compound & space group & case & method & remark & work function [eV] \\
\hline
ordered TaW$_{0.5}$Mo$_{0.5}$ & Immm, #71 & (010) surface, 9.2 Å film & DFT (r2SCAN) & - & 4.8 \\
NbSiC$_{2}$ & P6$_{3}$mc, #186 & (11$\bar{2}$0) surface, 4.8 Å film & DFT-PBEsol & - & 4.1 \\
RuSeTe & Pmn2$_{1}$, #31 & (100) surface, 9.8 Å film & DFT (LDA) & - & 5.2 \\
ordered FeSe$_{0.25}$S$_{0.75}$ & - & two-dimensional (2D) nanosheet & DFT (LDA) & doubtful & 4.8 \\
C16 Al$_{2}$Cu & - & (101) surface, 9.4 Å film & DFT (LDA) & - & 4.7 \\
CaNi$_{2}$P$_{2}$ & I4/mmm, #139 & (100) surface, 3.9 Å film & DFT (r2SCAN) & - & 3.7 \\
HfSTe & P3m1, #156 & two-dimensional (2D) nanosheet, 3 layers & rSCAN & doubtful & 4.7 \\
HfSSe & - & Sb$_{Se}$ in a sheet, 1 in 12 & DFT-PBE & - & 5.5 \\
NbAsP & C2/m, #12 & (100) surface, 12.1 Å film & DFT-PBE & - & 4.6 \\
Ti$_{2}$NP & R$\bar{3}$m, #166 & (11$\bar{2}$0) surface, 4.8 Å film & DFT-PBE & - & 4.2 \\
Hf2S2SeTe & Pm & sheet, 1 layer & rev-vdW-DF2 & doubtful & 5.1 \\
NbSSe & P-3m1 & sheet, 1 layer & PBE+D3(BJ) & doubtful & 5.8 \\
ordered W$_{0.5}$Mo$_{0.5}$GeSi & C2/m, #12 & (100) surface, 12.0 Å film & optB86b-vdW & - & 4.6 \\
ordered Ta$_{0.5}$Nb$_{0.5}$C & R$\bar{3}$m, #166 & (11$\bar{2}$0) surface, 7.9 Å film & DFT-PBEsol & - & 4.0 \\
HfMoN$_{2}$ & P$\bar{6}$m2, #187 & (11$\bar{2}$0) surface, 6.0 Å film & DFT-PBEsol & - & 4.0 \\
ordered ZrSnSe$_{2.5}$S$_{1.5}$ & - & two-dimensional (2D) nanosheet & DFT (LDA) & doubtful & 6.3 \\